HfWTi$_2$Si$_4$ (Pm, No. 6), uniaxial strain ∥ [010]: -1% / PBEsol / V/N 14.8 A^3/atom